DFT results

monoclinic VNi2Se4 (space group C2/m) was studied in r2SCAN meta-GGA, where its quadrupole coupling size (V) equals 5.20 MHz and its highest NQR line (V) equals 1.08 MHz.
tetragonal Ir2CrV (space group P4/mmm) was studied in r2SCAN meta-GGA, where its quadrupole coupling size (Cr) equals 5.06 MHz and its highest NQR line (Cr) equals 2.53 MHz.
tetragonal Pd3NiCa2Sb4 (space group P-4m2) was studied in r2SCAN meta-GGA, where its quadrupole coupling size (Ni) equals 2.00 MHz and its highest NQR line (Ni) equals 1.00 MHz.
tetragonal InNbRu2 (space group P4/mmm) was studied in r2SCAN meta-GGA, where its quadrupole coupling size (Nb) equals 30.4 MHz, its highest NQR line (Nb) equals 5.06 MHz, its field gradient Vzz (In) equals -4.76 ×10²¹ V/m², its field gradient's asymmetry (In) equals 0.00, its quadrupole coupling size (In) equals 88.9 MHz and its highest NQR line (In) equals 14.8 MHz.
monoclinic Pt8Ge2B (space group C2/m) was studied in r2SCAN meta-GGA, where its quadrupole coupling size (B) equals 1.10 MHz and its highest NQR line (B) equals 0.608 MHz.
Ac2InSbO7 (space group Imma) was studied in r2SCAN meta-GGA, where its quadrupole coupling size (Sb) equals 170 MHz and its highest NQR line (Sb) equals 50.7 MHz.
Within r2SCAN meta-GGA, tetragonal Rh4MgCa2Sb3 (space group P-4m2) is found to have a quadrupole coupling size (Mg) of 1.20 MHz and a highest NQR line (Mg) of 0.360 MHz.
Within r2SCAN meta-GGA, hexagonal Zn6TiZr2 (space group P6/mmm) is found to have a quadrupole coupling size (Ti) of 32.1 MHz, a highest NQR line (Ti) of 6.87 MHz, a field gradient Vzz (Zn) of 5.52 ×10²¹ V/m², a field gradient's asymmetry (Zn) of 0.41, a quadrupole coupling size (Zn) of 16.3 MHz and a highest NQR line (Zn) of 4.73 MHz.